First-principles data

compound & symmetry & method & volume [Å3/atom] \\
\hline
Ba2PdPt & Pmma & DFT-r2SCAN & 31 \\